Computed values

| Formula | Symmetry | Functional | Remark | Result |
|---|---|---|---|---|
| YCuGeSe3 | Cmcm, No. 63 | r2SCAN | - | in-plane electron effective mass 0.63 m0; m*_DOS (electrons) 0.74 m0; conduction-band effective DOS at 300 K 1.6e+19 per cm³; CB1–CB2 separation 0.52 eV; effective hole mass 0.86 m0; hole mass m_h along the layers 0.58 m0 |
| ScPSe3S | P-1, No. 2 | r2SCAN+rVV10 | - | stiffness coefficient c24 -3.1 GPa; stiffness coefficient c25 0.6 GPa; stiffness coefficient c26 0.0 GPa; stiffness coefficient c34 2.1 GPa; stiffness coefficient c35 1.3 GPa; stiffness coefficient c36 2.2 GPa |
| K5CuO2(CO3) | Aem2 | r2SCAN | - | m_h* (∥ c) 3.6 m0; hole effective mass along the b axis 26 m0; a-axis hole mass m_h,a 44 m0 |
| TlCuZrTe2S | Cmcm, No. 63 | r2SCAN+rVV10 | - | thallium electric field gradient (V_zz) -10.5 ×10²¹ V/m²; η of the EFG at Tl 0.29; copper electric field gradient (V_zz) 3.02 ×10²¹ V/m²; η of the EFG at Cu 0.81; magnitude of e²qQ/h at the Cu site 16.1 MHz; frequency of the uppermost Cu NQR line 8.86 MHz |
| Sc3MgN | Cm, No. 8 | r2SCAN | - | net magnetization 0.086 T; spin polarization at the Fermi level -4 % |
| Sc6AsN2S3 | C2/m, No. 12 | r2SCAN | - | number of 3d electrons per scandium atom in filled states 1.7; occupied Sc 3d band center relative to the Fermi level -3.34 eV; number of 4s electrons per arsenic atom in filled states 1.5; occupied As 4s band center relative to the Fermi level -11.66 eV; number of 4p electrons per arsenic atom in filled states 4.0; occupied As 4p band center relative to the Fermi level -3.37 eV |
| CoNi2Ir | P2/m, No. 10 | r2SCAN | - | magnetization M 1.0 μB/atom |
| La4RuIn12 | Im-3m | r2SCAN | metallic, and in good metals electrons carry most of the heat | B/G ratio 1.86; longitudinal wave velocity 3.79 km/s; shear-wave speed c_s 2.12 km/s; average speed of sound 2.36 km/s; Debye temperature 237 K; minimal lattice thermal conductivity (k_min) 0.51 W m-1 K-1 |
| MgPd2Al2 | P4/mbm, No. 127 | r2SCAN | - | number of 4d electrons per palladium atom in filled states 9.4; occupied Pd 4d band center relative to the Fermi level -4.19 eV; number of 3p electrons per aluminum atom in filled states 2.5; occupied Al 3p band center relative to the Fermi level -3.81 eV |
| C2H4NaO6P | P2/c, No. 13 | r2SCAN+rVV10 shifted to the HSE06 gap | - | direct absorption onset at α = 1 μm⁻¹ 7.09 eV; computed absorption threshold measured from the band-gap energy 0.13 eV; direct absorption onset at α = 10 μm⁻¹ 7.60 eV; direct optical absorption coefficient α at λ = 589 nm 0.00 per μm; ideal solar cell efficiency for a 0.5 μm thick absorber with direct absorption only 0.0 % |
| Sc2InSi | Amm2, No. 38 | r2SCAN | - | average Sc Bader charge 1.48 e; average In Bader charge -1.31 e; average Si Bader charge -1.66 e |
| Ba3Pd4Bi4 | Pmmm, No. 47 | r2SCAN+rVV10 | - | Drude plasma frequency 3.20 eV; v_F,rms 6.13 ×10⁵ m/s; ρλ 30.9 ×10⁻¹⁶ Ω m²; lowest free-carrier plasma energy 2.91 eV; largest intraband plasma frequency 3.47 eV; ρ × λ (best axis) 29.7 ×10⁻¹⁶ Ω m² |
| Pt9CuSn2 | P4/mmm | r2SCAN | - | volume-normalised absorption cross-section of a small spherical particle in water over 400–700 nm 12 μm²/μm³; volume-normalised absorption cross-section of a small spherical particle in water over 700–1350 nm 3.2 μm²/μm³ |
| Ni4In | I4/m, No. 87 | r2SCAN | - | ε″ (interband, 0.5 eV) 58; ε″ (interband, 0.75 eV) 51; ε″ (interband, 1 eV) 44; ε″ (interband, 1.25 eV) 31; ε″ (interband, 1.5 eV) 24; ε″ (interband, 2 eV) 17 |
| Au13Al2 | P-1, No. 2 | r2SCAN | - | Drude plasma frequency 6.29 eV; v_F,rms 9.60 ×10⁵ m/s; ρλ 12.6 ×10⁻¹⁶ Ω m²; lowest free-carrier plasma energy 6.03 eV; largest intraband plasma frequency 6.59 eV; ρ × λ (best axis) 11.9 ×10⁻¹⁶ Ω m² |
| Zr2FeGe | P21/m, No. 11 | r2SCAN | - | maximum spin moment within an atomic sphere 2.28 μB |